{"compound": "Sr₂Pt₄AuSn₃", "space_group": "P4̄m2", "method": "r2SCAN", "ε_2 at 3 eV excluding the intraband (Drude) term": 7.7, "ε_2 at 5 eV excluding the intraband (Drude) term": 5.6}